{"formula": "Bi2TeSe6", "sg": "No. 62", "xc": "r2SCAN+rVV10", "theoretical density [g/cm³]": 6.57, "energy relative to competing phases [meV per atom]": 26, "energy of cohesion [eV atom⁻¹]": 2.87}
{"formula": "YGa(BO3)2", "sg": "No. 5", "xc": "HSE06", "theoretical min. direct gap [eV]": 6.39}
{"formula": "ZnRu2O5", "sg": "No. 44", "xc": "r2SCAN", "largest atom-resolved magnetic moment [μB]": 0.93, "volume magnetization μ0M [T]": 0.00, "absolute value of the spin polarization at EF [%]": 0.00, "energy of the lowest non-ferromagnetic order relative to the ferromagnetic state [meV per magnetic atom]": -64}
{"formula": "LaMn4Sb12", "sg": "Im-3", "xc": "r2SCAN", "formation energy [eV atom⁻¹]": -0.21}
{"formula": "AuGaSiF6", "sg": "No. 143", "xc": "r2SCAN", "average volume per atom [Å³ per atom]": 15.2}
{"formula": "GeNbO4", "sg": "Cc", "xc": "r2SCAN", "formation energy [eV atom⁻¹]": -2.31}
{"formula": "ZnSnO", "sg": "Cm", "xc": "r2SCAN+rVV10", "average volume per atom [Å³ per atom]": 17.3}
{"formula": "VPdCuP2", "sg": "P-4m2", "xc": "r2SCAN+rVV10", "formation energy [eV atom⁻¹]": -0.38}
{"formula": "Ti8Si", "sg": "No. 65", "xc": "r2SCAN", "average volume per atom [Å³ per atom]": 16.9}
{"formula": "La2PtSe4", "sg": "No. 14", "xc": "r2SCAN+rVV10", "formation energy [eV atom⁻¹]": -1.77}
{"formula": "NdZr3Ta2", "sg": "P-3m1", "xc": "r2SCAN", "formation energy [eV atom⁻¹]": 0.31}
{"formula": "TaNbO4", "sg": "P21", "xc": "r2SCAN", "net magnetic moment μ [μB/atom]": 0.00}
{"formula": "Cu2Zn3O4", "sg": "I-42m", "xc": "r2SCAN", "net magnetic moment μ [μB/atom]": 0.00}
{"formula": "Ru2OsO6", "sg": "P42/mnm", "case": "double counting: following, bands: pbesol, kelvin: 600", "xc": "PBEsol+DMFT at 600 K, paramagnetic", "paramagnetic DMFT band gap [eV]": 0.0, "correlation-induced mass enhancement calculated with DMFT": 1.20, "Sommerfeld parameter γ per f.u. in dynamical mean-field theory (DMFT) [mJ/(mol K²)]": 19.2, "largest long-time local moment (z component, paramagnetic DMFT) [μB]": 0.30, "maximum instantaneous local moment along a single axis (DMFT) [μB]": 1.46}
{"formula": "CsInZr6F26", "sg": "No. 156", "xc": "r2SCAN+rVV10", "net magnetic moment μ [μB/atom]": 0.00}
{"formula": "CsLiMnS2", "sg": "No. 119", "xc": "HSE06", "average volume per atom [Å³ per atom]": 24.5}